Calculations on the Mn-Mn pair (Mn on Mo's site) in Mo (Im-3m) (108-site supercell, 2.78 Å apart, on lattice sites 2.73 Å apart, sharing no host neighbours, parallel moments) with r²SCAN (remark: not checked against measurements; the functionals find different magnetic states; this functional magnetizes the host in some of these cells, perhaps spuriously) yield an E_↑↓ − E_current of 0.114 eV.